Calculated properties

Task: estimate the DFT (LDA) result for a neutral S vacancy ($\mathrm{V_{S}}$) (next to 3 Ta) in WTaS$_4$ (P$\bar{6}$m2) (supercell of 24 atoms).
Answer: density of states N(E) averaged over approximately E$_F$ ± 0.4 eV 0.253 states/eV per atom

Task: estimate the DFT (LDA) result for neutral antisite Ni on the Co sublattice ($\mathrm{Ni_{Co}}$) in NiCoSi$_4$ (R$\bar{3}$m) (supercell of 24 atoms).
Answer: density of states N(E) averaged over approximately E$_F$ ± 0.4 eV 0.179 states/eV per atom